- O9Ti2V4 (P-3c1, #165): r²SCAN+U K0 209 GPa